Computed values

Au6Ag2Ge (Cmmm), (110) surface, 13.8 Å film | r2SCAN+SOC | WF: 4.92 eV